First-principles data

compound	symmetry	system	method	remark	result
Ti3RhCo2 intermetallic	P4/mmm	-	PET-OMat-S (machine-learned potential)	without LO-TO splitting	highest zone-center phonon frequency 273 cm-1
TaZr2SiC4	P3m1	-	HSE06	-	formation energy -0.1 eV/atom
BaPdCuGa intermetallic	R3m	-	SCAN+rVV10	-	volume 23 Å³/atom
TiRuAl2	Fm-3m	-	N12	-	density of states within about 0.2 eV of the Fermi level 1.161 states/eV per atom; mean Fermi velocity 2.291 10⁵ m/s; spin polarisation near the Fermi level 51.93 %; largest spin moment on one atom 0.356 μB
magnesium zinc silicide Mg7ZnSi4	P-43m	-	HSE06	-	theoretical band gap 0.0 eV
Heusler TiRu2Sn	Fm-3m	-	GGA-PBEsol	-	volume 15 Å³/atom
cadmium zinc telluride Cd3ZnTe4	Amm2	+1.5% uniaxial strain along [100]	bond-order (force field)	-	lowest optical phonon at the zone centre (negative if imaginary) 49.31 cm⁻¹
Zn5Se4Te	R3m	-	B1WC	-	theoretical smallest direct gap 1.304 eV
strontium copper germanide SrCu2Ge	R-3m	-	N12	-	formation energy -0.2 eV/atom
CsRbK2Au2Sb2	Pm	-	TPSS	doubtful: it includes the strain energy of another functional's geometry	energy of mixing from RbKAuSb and CsKAuSb in the Ama2 structure 0.911 meV/atom
Mg2Al3In3	C222	-	HSE06	-	theoretical band gap 0.0 eV
silver cadmium aluminum telluride AgCd2AlTe4	I-42m	+3% biaxial strain in the (001) plane, other dimensions held	LDA	-	energy relative to the unstrained cell 16.92 meV/atom; mean in-plane stress, positive in tension 2.848 GPa
Mg3Cu2In intermetallic	P4/mmm	+1.5% biaxial strain in the (001) plane, other dimensions held	HSE06	-	density of states within about 0.2 eV of the Fermi level 0.283 states/eV per atom
tin platinum sulfide SnPtS4	P3m1	1 + 1 superlattice	LDA	doubtful: it includes the strain energy of another functional's geometry	formation energy -0.5 eV/atom
rubidium sodium lithium selenide Rb2NaLiSe2	P-4m2	on the lattice of Rb2NaLiS2	DD-r2SCANH	-	theoretical smallest direct gap 4.773 eV
SrBa2H3O3Br3	R3	+1% uniaxial strain along [11-20]	SevenNet-l3i5 (machine-learned potential)	-	volume 22 Å³/atom
TiCsO6Cl	P312	+2.4% biaxial strain in the (0001) plane, other dimensions held	HSE06	-	theoretical band gap 2.6 eV
SnSTe	F-43m	-	HISS	doubtful	theoretical band gap 0.5 eV
niobium chromium carbide NbCr2C2	R-3m	+1.5% uniaxial strain along [1-100]	AM05	-	density of states within about 0.2 eV of the Fermi level 0.935 states/eV per atom; energy relative to the unstrained cell 2.673 meV/atom; uniaxial stress, positive in tension 5.412 GPa
ZrHfSi2O8	I-4	+2.4% biaxial strain in the (001) plane	optPBE-vdW	-	volume 10 Å³/atom
Ni4Ag intermetallic	R-3m	-	WC	doubtful: it includes the strain energy of another functional's geometry	formation energy 0.2 eV/atom
Zn3Al intermetallic	Cmmm	-	PET-MAD-S 1.6 (machine-learned potential)	-	lowest optical phonon at the zone centre (negative if imaginary) 87.41 cm⁻¹
Ir3Ru3Ti3CdMg2	Imm2	-	LAK	doubtful: it includes the strain energy of another functional's geometry	formation energy -0.6 eV/atom
In3P2Sb	I-4m2	-	PET-OMat-S (machine-learned potential)	-	formation energy -0.2 eV/atom
scandium zinc germanide Sc3Zn2Ge	P-3m1	-	GGA-PBEsol	-	elastic constant C33 178.2 GPa; elastic constant C44 37.77 GPa; Poisson's ratio (Hill average) 0.279; longitudinal speed of sound in a polycrystal 5.306 km/s; transverse speed of sound in a polycrystal 2.940 km/s; elastic Debye temperature 373.1 K
ScAgZnSn	Pmmm	-	r²SCAN	-	lowest optical phonon at the zone centre (negative if imaginary) 74.15 cm⁻¹
CoNiCuSn2	P3m1	+2% biaxial strain in the (11-20) plane	CHGNet 0.3.0 (machine-learned potential)	-	energy relative to the unstrained cell 3.496 meV/atom; mean in-plane stress, positive in tension 1.590 GPa
CdSiN2	I-42d	at 5 GPa	LDA	without LO-TO splitting	highest zone-center phonon frequency 934 cm-1
VPd	P4/mmm	-	PET-OMAD-S (machine-learned potential)	-	bulk modulus 208 GPa
Ru2Nd2GeSi	P4mm	at 4 GPa	PBEsol+SOC	-	net magnetic moment 1.2 μB/atom
Y2Zn6Mg intermetallic	P-3m1	-	PET-MAD-S 1.6 (machine-learned potential)	-	lowest optical phonon at the zone centre (negative if imaginary) 76.79 cm⁻¹
RbKTl2Br2Cl2	P2/m	-	r2SCAN+SOC	-	energy of mixing from RbKTl2Cl4 and RbKTl2Br4 in the P2/m structure 11.19 meV/atom